First-principles data

[r2SCAN+rVV10] clean Cu(111), reaction HfCp2Cl2 → Hf(C5H5)2Cl* + Cl* (HfCp2Cl2 = dichlorobis(cyclopentadienyl)hafnium) at a full inhibitor layer of aniline (bound by aniline → C6H6N* + ½ H2; 5.4 per nm²), less one molecule per cell,, 1.48 nm² cell (remark: not checked against measurements; a product has no bond to the surface, and might desorb; a surface atom is drawn up, over an unknown barrier): reaction energy from the separated reactants to the adsorbed products = 1.53 eV
[ωB97M-V//r2SCAN+rVV10] amorphous HfO2 surface bearing 6.7 OH groups per nm², reaction O-H* + Ru(EtCp)2 → O-Ru(EtCp)* + EtCpH (Ru(EtCp)2 = bis(ethylcyclopentadienyl)ruthenium), 1.19 nm² cell (remark: not checked against measurements; one patch of a glass that a learned potential made): reaction energy from the separated reactants to the adsorbed products = 0.14 eV, ΔEr for non-interacting reactants going to non-interacting products = 1.30 eV, annealed-surface reaction energy, separated reactants to separated products = 1.15 eV, by-product desorption energy = 1.15 eV
[optB88-vdW//rev-vdW-DF2] CHCC* → CH* + C2* on Al/Rh-terminated RhAl(110) (remark: not checked against measurements): energy of reaction with all species adsorbed separately = 0.21 eV
[RPBE//rev-vdW-DF2] the reaction Al(N(CH3)2)3Br* → Al(N(CH3)2)3* + Br* on Al-terminated γ-TiAl(110) (remark: this method puts whole depositions too far uphill): energy of reaction with all species adsorbed separately = -0.18 eV
[RPBE//rev-vdW-DF2] BHF2* → BF2* + H* on Mo(110) (remark: not checked against measurements): energy of reaction with all species adsorbed separately = -0.09 eV
[r2SCAN+rVV10] amorphous SiO2 surface bearing 4.1 OH groups per nm², reaction BuCCH → C6H10(HO)* (in which the surface's Si-O bond parts, with what it took from the surface in brackets; BuCCH = 1-hexyne), 1.45 nm² cell (remark: not checked against measurements; one patch of a glass that a learned potential made; the slab has a lower form): reaction energy from the separated reactants to the adsorbed products = -0.78 eV
[RPBE//rev-vdW-DF2] MoSi2(110) surface step Si3H8(a) → SiH3SiH2SiH2(a) + H(a) (tetragonal phase, Mo/Si-terminated) (remark: not checked against measurements; an adsorbate has partly split; a bond is so stretched that an adsorbate may be little more than its pieces): energy of reaction with all species adsorbed separately = -0.07 eV
[rev-vdW-DF2//r2SCAN+rVV10] hydroxylated (-111) surface of monoclinic ZrO2, with 4.5 bridging OH groups per nm², reaction O-H* + Mo(PhEt)2 → O-Mo(PhEt)(PhEt·H)* (Mo(PhEt)2 = bis(ethylbenzene)molybdenum), 1.33 nm² cell (remark: not checked against measurements): reaction energy from the separated reactants to the adsorbed products = -0.31 eV
[optB88-vdW//rev-vdW-DF2] reaction Mo(HN(CH3)2)(N(CH3)2)2(NH)* → Mo(N(CH3)2)2(NH)* + HN(CH3)2* on Mo/N-terminated β-Mo2N(001) (remark: this method puts whole depositions too far uphill): energy of reaction with all species adsorbed separately = -0.29 eV
[RPBE//rev-vdW-DF2] SiICH2CHCH2* → CH2CHCH2* + SiI* on Si-terminated CoSi2(111) (remark: not checked against measurements): energy of reaction with all species adsorbed separately = -0.21 eV
[RPBE//rev-vdW-DF2] surface reaction CpAl(N(CH3)2)2(ads) → Al(N(CH3)2)2(ads) + Cp(ads) on Al/Ni-terminated NiAl(110) (remark: this method puts whole depositions too far uphill): energy of reaction with all species adsorbed separately = 0.00 eV
[HSE06-D3(BJ)//r2SCAN+rVV10] otherwise adsorbate-free Si0.5Ge0.5(001) 2×1 surface, epitaxially strained to Si (−2.0%), reaction SiCl2* → SiCl* + Cl* (decomposition of an adsorbed fragment; the group's Cl moves to a surface Ge atom that is bonded to its site) bridging neighbouring atoms of two dimers in one row (Si and Si), 2.36 nm² cell (remark: not checked against measurements; one random arrangement of the alloy; the reference surface relaxed to a lower form): reaction energy ΔE = 0.21 eV
[rev-vdW-DF2//r2SCAN+rVV10] clean InN(11-20), reaction Sc (adatom) + In (top layer) → Sc (top layer) + In (adatom) (an adatom's exchange into the top layer), 1.40 nm² cell (remark: not checked against measurements): reaction energy ΔE = -3.34 eV
[r2SCAN+rVV10//rev-vdW-DF2] the reaction (Cp)* → cyclo[CCHCHCHCH]* + H* on Ru(0001) (remark: not checked against measurements): energy of reaction with all species adsorbed separately = 0.28 eV
[optB88-vdW//r2SCAN+rVV10] bare TiN(100) slab, reaction Ru(EtCp)2 → C14H17Ru* + H* (by C-H scission, on the surface's metal atoms; Ru(EtCp)2 = bis(ethylcyclopentadienyl)ruthenium) at a full inhibitor layer of ethanol (bound by EtOH → C2H5O* + ½ H2; 6.7 per nm²), 1.78 nm² cell (remark: not checked against measurements; other bonds change too): reaction energy from the separated reactants to the adsorbed products = 1.77 eV
[RPBE//rev-vdW-DF2] the reaction Hf(N(CH3)2)2(NH)* → Hf(HN(CH3)2)(N(CH3)2)N* on Hf/N-terminated HfN(100) (remark: this method puts whole depositions too far uphill; the program warned about an electronic state): energy of reaction with all species adsorbed separately = 0.64 eV